{"formula": "Sc₆Cu₂O", "sg": "P2₁/c", "case": "lithium dopant on a copper site (Li_Cu), 1/8 substitution", "xc": "r2SCAN+rVV10", "calculated gap between filled and empty levels [eV]": 0.000}
{"formula": "Ag2SnSe3", "sg": "Cm", "case": "V substituting for Sn, 1 in 6", "xc": "LDA", "remark": "doubtful: the moment doesn't fit the electron count, so bands are partly filled on this k-mesh", "calculated gap between filled and empty levels [eV]": 0.000}
{"formula": "ordered ZnS₀.₇₅Se₀.₂₅", "sg": "Cm", "case": "iodine dopant on a sulfur site (I_S) (site 1 of 6), 1/12 substitution", "xc": "WC", "calculated gap between filled and empty levels [eV]": 0.000}
{"formula": "chalcopyrite silver aluminum telluride", "case": "iron dopant on an aluminum site (Fe_Al), 10% Fe doping", "xc": "r2SCAN", "calculated gap between filled and empty levels [eV]": 0.560}
{"formula": "SnSi7Ge8", "sg": "Pmm2", "case": "neutral Si vacancy (site 3 of 5), 32-atom cell", "xc": "rev-vdW-DF2", "calculated gap between filled and empty levels [eV]": 0.000}
{"formula": "In₂Al₂AsSb₃", "sg": "P1", "xc": "PBEsol", "calculated gap between filled and empty levels [eV]": 0.140}
{"formula": "magnesium orthovanadate (Mg₃V₂O₈)", "sg": "Cmce", "case": "iron dopant on a magnesium site (Fe_Mg) (site 2 of 2), 1/6 substitution", "xc": "HSE06", "calculated gap between filled and empty levels [eV]": 1.975, "net spin moment of the cell [μB]": 4, "largest spin moment on one atom [μB]": 3.498}
{"formula": "In₂AlNP₂", "sg": "P1", "xc": "HSE06", "calculated gap between filled and empty levels [eV]": 0.021}
{"formula": "Pb2Sn2S3Te", "sg": "P-1", "xc": "LDA", "calculated gap between filled and empty levels [eV]": 0.000}
{"formula": "MgAgAs-type TiPtGe", "case": "bromine dopant on a germanium site (Br_Ge), 1/8 substitution", "xc": "SCAN+rVV10", "calculated gap between filled and empty levels [eV]": 0.000}
{"formula": "Sn₂Ge₄SeTe₅", "sg": "P1", "case": "neutral vacant tellurium site (Va_Te) (site 5 of 5), supercell size: 24 atoms", "xc": "r2SCAN", "calculated gap between filled and empty levels [eV]": 0.000}
{"formula": "aluminum antimonide (AlSb)", "sg": "Pa3̄", "case": "mercury dopant on an aluminum site (Hg_Al), 1/16 substitution", "xc": "r2SCAN", "calculated gap between filled and empty levels [eV]": 0.000}